Calculated properties

## monoclinic ZrO2 in P21/c, Ga on Zr's site next to N on O's site, charge +1, spin 1/2, on the O site with 3 Zr at a mean 2.09 Å, about C1 symmetry, nucleus: Zr with 6 O at 2.03 to 2.30 Å and 1 N at 2.23 Å, 2.23 Å from the atom with the most spin
DD-PBE0 on HSE06 geometries results
remark: this charge is never the stable one; the isotropic part is numerically unsure by about 3 MHz; the isotropic part lacks core polarization
isotropic hyperfine parameter a for zirconium-91: 6.91 MHz

## ordered Hf0.5Zr0.5O2 in Pc, monoclinic, Y–La defect pair (Y_Zr–La_Zr), polar orthorhombic phase, Hf and Zr in alternate (001) planes, charge -1, spin 1/2, about C1 symmetry, nucleus: Zr with 7 O at 2.05 to 2.21 Å, 3.11 Å from the atom with the most spin
PBEsol on HSE06 geometries results
remark: this charge is never the stable one; the isotropic part is numerically unsure by about 3 MHz; the isotropic part lacks core polarization
isotropic hyperfine parameter a for zirconium-91: 4.33 MHz